Simulation summary

r²SCAN molecular dynamics gives one impact of a neutral 25 eV Ar atom on dimerized Si(100) (2×1) with a single Cl chemisorbed on every dimer atom (incident along the normal, on a line that passes 0.51 Å from Cl 1.9 Å above the top and 0.27 Å from Si at the top, slab at 0 K, depths below the host's highest atom, negative above it) (remark: one trajectory, not a mean) a kinetic energy of the substrate at t = 284 fs of 8.63 eV and a kinetic energy of the substrate at t = 452 fs of 6.36 eV.